Computed values

- SiO2 (space group Ima2), neutral O vacancy (site 3 of 3), 36-atom cell, Si-rich: LDA (remark: doubtful: it relaxed to a cell whose proportions differ from the given one's by over 8%) formation energy 1.2 eV
- Al<sub>3</sub>GaP<sub>4</sub> (space group P-43m), neutral vacancy on the Al sublattice, 32-atom cell, chemical potentials of the pure elements: PBEsol formation energy 5.1 eV
- L10 AuCu, neutral vacancy on the Au sublattice, Au-rich limit, 32-atom supercell: PET-OMat-S (machine-learned potential) formation energy 1.1 eV
- Al<sub>2</sub>GaP<sub>3</sub> (space group P3m1), neutral Al self-interstitial, 24-atom cell, chemical potentials of the pure elements: PBEsol+D3(BJ) (remark: doubtful: it includes the strain energy of another functional's geometry) formation energy 2.9 eV
- TaMo<sub>3</sub>Se<sub>8</sub>, neutral vacancy on the Se sublattice (site 4 of 4) in a sheet, 36-atom cell, chemical potentials of the pure elements: PBEsol formation energy 2.7 eV
- PbGe7 (space group P3m1), neutral Pb vacancy, 32-atom cell, Pb-rich: PET-OMAD-S (machine-learned potential) formation energy 0.3 eV
- SnSi<sub>5</sub> (space group P3m1), neutral vacancy on the Si sublattice (site 2 of 5), Sn-rich limit, 24-atom supercell: LDA (remark: doubtful: it includes the strain energy of another functional's geometry) formation energy 3.2 eV
- SnGeSiN<sub>4</sub> (space group Cc), neutral vacancy on the N sublattice (site 1 of 4), 28-atom cell, chemical potentials of the pure elements: PBEsol formation energy 2.1 eV